Relaxed structures from a DFT study of gaseous YCp2Br; name: bromobis(cyclopentadienyl)yttrium

They can include metastable forms and fragments. An ion may have rearranged or come apart. Learned potentials proposed many of the starting structures.

The neutral form of YCp2Br (1 Br, 10 C, 10 H and 1 Y atoms, singlet), relaxed in ωB97X-D3(BJ):
22
pbc="F F F"
Y -0.599 0.401 0.045
C -0.808 -0.413 2.503
C -1.642 -1.268 1.746
C -0.813 -2.044 0.89
C 0.534 -1.675 1.132
C 0.54 -0.658 2.119
H -1.148 0.314 3.242
H -2.73 -1.306 1.799
H -1.151 -2.815 0.194
H 1.412 -2.098 0.642
H 1.425 -0.175 2.536
C 1.221 1.895 -1.052
C 1.729 0.569 -1.093
C 0.915 -0.183 -1.975
C -0.091 0.681 -2.486
C 0.102 1.965 -1.921
H 1.635 2.723 -0.474
H 2.597 0.198 -0.546
H 1.051 -1.235 -2.234
H -0.873 0.411 -3.199
H -0.518 2.843 -2.101
Br -2.789 1.869 0.235

The cation of YCp2Br (1 Br, 10 C, 10 H and 1 Y atoms, charge +1, doublet), relaxed in ωB97X-D3(BJ):
22
pbc="F F F"
Y -0.722 0.437 0.186
C -0.78 -0.509 2.543
C -1.622 -1.345 1.758
C -0.804 -2.049 0.835
C 0.543 -1.658 1.056
C 0.557 -0.698 2.105
H -1.106 0.142 3.357
H -2.704 -1.444 1.868
H -1.146 -2.801 0.121
H 1.42 -2.071 0.554
H 1.444 -0.232 2.537
C 1.148 1.934 -1.029
C 1.682 0.653 -1.013
C 0.867 -0.196 -1.897
C -0.144 0.584 -2.436
C 0.045 1.935 -1.958
H 1.536 2.811 -0.509
H 2.577 0.328 -0.48
H 1.068 -1.246 -2.119
H -0.897 0.272 -3.162
H -0.497 2.816 -2.306
Br -2.464 2.335 -0.013

The anion of YCp2Br (1 Br, 10 C, 10 H and 1 Y atoms, charge -1, doublet), relaxed in ωB97X-D3(BJ):
22
pbc="F F F"
Y -0.078 0.732 0.13
C 1.843 0.742 1.961
C 2.491 0.463 0.737
C 2.046 -0.802 0.277
C 1.129 -1.313 1.237
C 0.997 -0.356 2.28
H 1.939 1.665 2.534
H 3.166 1.137 0.207
H 2.366 -1.302 -0.639
H 0.614 -2.273 1.182
H 0.388 -0.458 3.178
C -0.9 -0.822 -1.83
C -1.643 -1.214 -0.684
C -2.518 -0.148 -0.334
C -2.312 0.898 -1.276
C -1.323 0.48 -2.197
H -0.142 -1.419 -2.341
H -1.557 -2.167 -0.161
H -3.239 -0.147 0.482
H -2.796 1.876 -1.265
H -0.915 1.082 -3.01
Br 0.444 3.346 -0.466

The neutral form of YCpBr (1 Br, 5 C, 5 H and 1 Y atoms, doublet), relaxed in ωB97X-D3(BJ):
12
pbc="F F F"
Y 1.516 0.602 0.641
C 0.139 -0.334 -1.388
C -0.507 0.861 -1.005
C -1.048 0.671 0.286
C -0.741 -0.644 0.7
C -0.001 -1.264 -0.333
H 0.644 -0.512 -2.327
H -0.583 1.761 -1.599
H -1.617 1.397 0.852
H -1.025 -1.098 1.64
H 0.37 -2.28 -0.326
Br 2.853 0.84 2.861

The cation of YCpBr (1 Br, 5 C, 5 H and 1 Y atoms, charge +1, singlet), relaxed in ωB97X-D3(BJ):
12
pbc="F F F"
Y 1.54 0.675 0.448
C 0.108 -0.32 -1.42
C -0.549 0.857 -0.993
C -0.961 0.666 0.351
C -0.563 -0.631 0.754
C 0.109 -1.237 -0.338
H 0.514 -0.501 -2.407
H -0.737 1.737 -1.596
H -1.507 1.377 0.959
H -0.737 -1.078 1.723
H 0.515 -2.241 -0.353
Br 2.269 0.696 2.872

The anion of YCpBr (1 Br, 5 C, 5 H and 1 Y atoms, charge -1, singlet), relaxed in ωB97X-D3(BJ):
12
pbc="F F F"
Y 1.731 0.599 0.361
C 0.03 -0.324 -1.451
C -0.565 0.85 -0.942
C -0.918 0.607 0.404
C -0.543 -0.713 0.724
C 0.049 -1.29 -0.421
H 0.439 -0.449 -2.444
H -0.708 1.776 -1.479
H -1.364 1.32 1.084
H -0.647 -1.183 1.692
H 0.454 -2.289 -0.493
Br 2.043 1.097 2.964
